Computed values

[HSE12] CuBiSeTe, sheet: computed widest gap near the Fermi level = 1.101 eV, computed gap between filled and empty levels = 1.101 eV
[PBEsol] Co3Rh (space group P4/mmm), (110) facet, 5.4 Å thick film: net magnetic moment = 1.56 μB per atom
[optB88-vdW] CaO2 (space group Immm), (001) surface, 6.8 Å film: surface energy = 0.98 J/m²
[LDA] β-TeI (space group C2/m), sheet, 1 layer: hole mass (harmonic mean over directions) = 0.314 m_e
[LDA] As2LaMg2 (space group P-3m1), (11-20) facet, 10.9 Å thick film: density of states within about 0.2 eV of the Fermi level = 0.448 states/eV per atom
[r2SCAN] zinc-blende gallium antimonide (space group F-43m): lattice constant a = 6.134 Å, density = 5.510 g/cm³, mean distance to the nearest neighbour = 2.656 Å, mean distance from Sb to its 4 nearest neighbours = 2.656 Å [lab value: a = 6.095 Å (diamond-like), density 5.61 g/cm³ (cubic)]
[r2SCAN] Ag2BaF8 (space group I422), neutral O interstitial defect, 33-atom supercell, referenced to the pure elements: formation energy = 1.70 eV
[MS-PBEl] Ba2CuO3 (space group Immm), (100) facet, 9.4 Å thick film: density of states within about 0.2 eV of the Fermi level = 0.241 states/eV per atom
[PBEsol] Ag7Cu2 (space group P-3m1), Pt substituting for Ag (site 2 of 4), 1 in 28: substitution energy = -0.33 eV
[rVV10] aluminum chloride (AlCl3) (space group R-3), neutral Li interstitial defect, in the aluminum-rich limit, using a cell of 32 atoms (remark: doubtful): formation energy = 0.49 eV
[PBEsol] CdO6Sb2 (space group P-31m), neutral H interstitial defect, supercell of 27 atoms: largest shift of a host atom = 0.215 Å
[HSE06] V3Rh2 (space group I4/mmm), (110) surface, 8.3 Å film: computed band gap = 0.00 eV
[PBEsol] ferric arsenate (FeAsO4) (space group Pmn21) (remark: not the ground state; doubtful: the gap is so narrow that the bands may be inverted): hole mass (harmonic mean over directions) = 1.292 m_e
[HSE06] Cs2NiAs2 (space group C2/c), Se substituting for As, 1 in 12: lattice constant a = 7.327 Å, lattice constant b = 14.65 Å, lattice constant c = 6.102 Å, mean distance from the doped site to its 3 nearest neighbours = 2.581 Å, change in volume per atom = -0.107 %
[BLYP+D3] BrHN2Sr4 (space group R-3m), neutral Sr vacancy (3-fold site), supercell of 32 atoms: net spin moment of the cell = 1.994 μB, largest spin moment on one atom = 0.621 μB
[PBEsol] CsCl-type CoTi, Lu replacing Ti, substituted fraction x = 1/16 (remark: doubtful: two programs disagree under PBEsol): net spin moment of the cell = 10.53 μB